- NiPt2 (I4/mmm), (001) surface, slab thickness = 11.0 Å: PBEsol (remark: doubtful) magnetocrystalline anisotropy (positive for an easy axis) -0.104 meV/atom, magnetocrystalline anisotropy per area of the film (positive for an easy axis) -1.350 mJ/m²
- B2FeNb2 (P4/mbm): PBEsol (remark: doubtful) magnetocrystalline anisotropy (positive for an easy axis) 0.036 meV/atom, magnetocrystalline anisotropy per volume (positive for an easy axis) 0.514 MJ/m³